crystal	space group	system	method	remark	result
BiGaO<sub>3</sub>	No. 167	-	SevenNet-0 (machine-learned potential)	-	lowest optical phonon at the zone centre (negative if imaginary) -150.8 cm⁻¹
Ga<sub>2</sub>AlAs<sub>3</sub>	No. 44	biaxially strained by +1% in the (001) plane	PET-OMAD-S+D3(BJ) (machine-learned potential)	-	lowest optical phonon at the zone centre (negative if imaginary) 70.37 cm⁻¹
ordered Na<sub>0.5</sub>Li<sub>0.5</sub>TaO<sub>3</sub>	No. 155	-	DFT-PBE	-	lowest optical phonon at the zone centre (negative if imaginary) -139.3 cm⁻¹
WAl<sub>2</sub>	No. 225	in the unit cell of TaAl<sub>2</sub>	PET-OMat-S (machine-learned potential)	-	lowest optical phonon at the zone centre (negative if imaginary) 211.6 cm⁻¹
TaVCSi	No. 160	-	PET-OMat-S (machine-learned potential)	-	lowest optical phonon at the zone centre (negative if imaginary) 137.5 cm⁻¹
ordered Cd<sub>0.2</sub>Zn<sub>0.8</sub>S<sub>0.6</sub>Se<sub>0.4</sub>	No. 160	-	PET-MAD-S 1.6 (machine-learned potential)	-	lowest optical phonon at the zone centre (negative if imaginary) 34.18 cm⁻¹
Al<sub>3</sub>AsSb<sub>2</sub>	No. 44	-	PET-MAD-S 1.6 (machine-learned potential)	-	lowest optical phonon at the zone centre (negative if imaginary) 67.67 cm⁻¹
PtCoNi<sub>2</sub>Si<sub>4</sub>	No. 6	-	MACE-MPA-0 (machine-learned potential)	-	lowest optical phonon at the zone centre (negative if imaginary) 96.44 cm⁻¹
Ga2SiTe	P3m1	+1% biaxial strain in the (0001) plane	DFT (LDA)	-	lowest optical phonon at the zone centre (negative if imaginary) 44.09 cm⁻¹
gamma-AlH<sub>3</sub>	-	under uniaxial strain of +1% in the [100] direction	DFT-PBEsol	-	lowest optical phonon at the zone centre (negative if imaginary) 111.5 cm⁻¹; mean electronic relative permittivity 4.250
rhombohedral B<sub>13</sub>C<sub>2</sub>	-	-	DFT-PBE	-	lowest optical phonon at the zone centre (negative if imaginary) 361.3 cm⁻¹
Ge7Se6Te	C2/m	-	DFT (LDA)	-	lowest optical phonon at the zone centre (negative if imaginary) -93.60 cm⁻¹
In2PAs	P-4m2	-	PET-OMat-S (machine-learned potential)	-	lowest optical phonon at the zone centre (negative if imaginary) 59.58 cm⁻¹
MnTe	No. 194	-	DFT (LDA)	doubtful	lowest optical phonon at the zone centre (negative if imaginary) -76.74 cm⁻¹
zinc-blende GaN	-	biaxially strained by +2.4% in the (110) plane	Tersoff (force field)	-	lowest optical phonon at the zone centre (negative if imaginary) 743.9 cm⁻¹
Au<sub>2</sub>HgSiTe<sub>4</sub>	No. 121	-	MACE-MPA-0+D3(BJ) (machine-learned potential)	-	lowest optical phonon at the zone centre (negative if imaginary) 13.89 cm⁻¹
BiAlO2Te	I4mm	-	DFT (LDA)	-	lowest optical phonon at the zone centre (negative if imaginary) 79.42 cm⁻¹
MgCdZn2O4	Amm2	+1.2% biaxial strain in the (001) plane	DFT-PBE	-	lowest optical phonon at the zone centre (negative if imaginary) 56.50 cm⁻¹
ordered Ge<sub>0.8</sub>Sn<sub>0.2</sub>	No. 119	-	DFT-PBEsol	-	lowest optical phonon at the zone centre (negative if imaginary) 45.32 cm⁻¹
GaBAs2	R3m	+2% biaxial strain in the (10-10) plane, other dimensions held	DFT-PBEsol	-	lowest optical phonon at the zone centre (negative if imaginary) 82.07 cm⁻¹
CoCu<sub>2</sub>	No. 164	-	MACE-MPA-0 (machine-learned potential)	-	lowest optical phonon at the zone centre (negative if imaginary) 94.82 cm⁻¹
TiVC	No. 160	-	MACE-MPA-0 (machine-learned potential)	-	lowest optical phonon at the zone centre (negative if imaginary) 204.7 cm⁻¹
CdMnS<sub>2</sub>	No. 156	-	SevenNet-0 (machine-learned potential)	not the ground state	lowest optical phonon at the zone centre (negative if imaginary) 54.18 cm⁻¹
ordered Cd<sub>0.5</sub>Zn<sub>0.5</sub>S	No. 156	ε<sub>biax</sub> = -4.5% in the (0001) plane, all other strains zero	DFT-PBE	-	lowest optical phonon at the zone centre (negative if imaginary) 23.17 cm⁻¹; mean electronic relative permittivity 6.119; long-wavelength refractive index (mean over directions) 2.474
ordered W<sub>0.5</sub>Mo<sub>0.5</sub>	No. 65	under uniaxial strain of -1.6% in the [001] direction	DFT-PBE	-	lowest optical phonon at the zone centre (negative if imaginary) 143.5 cm⁻¹
IrAg<sub>2</sub>CuAl<sub>2</sub>	No. 115	-	MACE-MPA-0 (machine-learned potential)	-	lowest optical phonon at the zone centre (negative if imaginary) -42.12 cm⁻¹
Sb<sub>2</sub>GaP<sub>2</sub>As	No. 156	-	WC	-	lowest optical phonon at the zone centre (negative if imaginary) -27.80 cm⁻¹
fluorite-type CoSi<sub>2</sub>	-	under uniaxial strain of -0.5% in the [111] direction	PET-OMAD-S (machine-learned potential)	-	lowest optical phonon at the zone centre (negative if imaginary) 331.2 cm⁻¹
Cs2TiWCl6	P-3m1	-	PET-MAD-S 1.6 (machine-learned potential)	-	lowest optical phonon at the zone centre (negative if imaginary) -269.5 cm⁻¹
ordered GeS<sub>0.5</sub>Te<sub>0.5</sub>	No. 6	-	PET-OMat-S (machine-learned potential)	-	lowest optical phonon at the zone centre (negative if imaginary) 65.70 cm⁻¹
rock-salt SnTe	-	biaxially strained by -1% in the (001) plane	DFT (LDA)	-	lowest optical phonon at the zone centre (negative if imaginary) 34.92 cm⁻¹
IrNiSi2	Pm	-	MACE-MPA-0 (machine-learned potential)	-	lowest optical phonon at the zone centre (negative if imaginary) 83.49 cm⁻¹